MoNb2TaW2 (space group Cmmm)
functional: r²SCAN
V/N: 17 Å³/atom

ordered Ta0.5Nb0.5Au (space group P4/mmm)
functional: TPSS
V/N: 17 Å³/atom